Computed values

DFT (r2SCAN) run on rock salt GaN with Zn on 25% of the cation sites and Nb on 12.5% of the cation sites, stress-free, one quasi-random Ga30Zn12Nb6N48 cell (remark: the same calculation in r2SCAN+rVV10 missed its lab check) finished: energy relative to the wurtzite phase = 636.8 meV per formula unit